Simulation summary

(20-1) monoclinic Pt3Si surface
functional: r2SCAN
electron work function: 5.46 eV

ThFe2SiC (Cmcm), (131) surface
functional: r2SCAN
electron work function: 3.54 eV